- Sr2ZrLaO6 (Fm-3m): MACE-MPA-0 (machine-learned potential) V/N 17.1 Å3/atom
- ZrTiV4Si12 (P2, no. 3), sheared by +2.25% between the [100] and [010] axes: MACE-MPA-0 (machine-learned potential) E(ε) − E(0) 2.509 meV atom⁻¹, stress in shear 2.641 GPa
- A-type La2O3: PBE+D3(BJ) calculated minimum direct band gap 3.981 eV; vs measured: La2O3 (C-form, Ia-3): optical gap = 5.6 eV (film, onset of strong absorption, UV absorption edge)
- Mn6CBi4 (P63/mmc, no. 194): GGA-PBE magnetization M 1.72 μB/atom
- PdNiGeSi (Pm, no. 6), uniaxial strain ε = +0.8% along [100]: r2SCAN meta-GGA DOS near EF (about ±0.2 eV) 0.292 states/eV per atom
- spinel CdAl2O4: GGA-PBE me* 0.29 m₀
- Ge2Bi2Te5 (Cm, no. 8), +1.6% biaxial strain in (001), no Poisson relaxation: GGA-PBE E(ε) − E(0) 3.780 meV atom⁻¹, ⟨σ∥⟩ (tension positive) 1.172 GPa
- TaWCN (Pmm2), -1.5% uniaxial strain along [001]: GGA-PBE V/N 10.7 Å3/atom
- NaCl-type CuO, under an applied pressure of 12 GPa: GGA-PBE density of states at the Fermi energy 0.709 states/eV per atom, Fermi-surface average of vF 4.753 10⁵ m/s
- Re3B (Cmcm, no. 63): r2SCAN meta-GGA DOS near EF (about ±0.2 eV) 0.548 states/eV per atom
- BaAu5 (P6/mmm, no. 191), uniaxial strain ε = +4.5% along [1-100]: r2SCAN meta-GGA (remark: doubtful: the k-mesh, or the interpolation on it, may be too coarse) DOS near EF (about ±0.2 eV) 0.413 states/eV per atom
- InGa5P6 (R3, no. 146): r2SCAN meta-GGA calculated minimum direct band gap 1.681 eV
- WSeS, 2D form: r²SCAN+rVV10 (remark: doubtful) E_vac − E_CBM 3.46 eV
- Si4CSn3 (Pm): DFT-LDA (remark: doubtful: it includes the strain energy of another functional's geometry) formation enthalpy 0.33 eV atom⁻¹
- ordered In0.5Al0.5N (Cm, no. 8): GGA-PBE calculated band gap 1.22 eV; vs measured: In0.5Al0.5N (alloy, wurtzite, P63mc): optical gap = 2.56 eV (film, sputtered on sapphire, degenerate n-type 10^20-10^21 cm-3, Burstein-Moss shifted)
- ordered Si0.5Ge2.5N4 (Pm, no. 6), +1.6% biaxial strain parallel to (001): r2SCAN meta-GGA calculated band gap 2.78 eV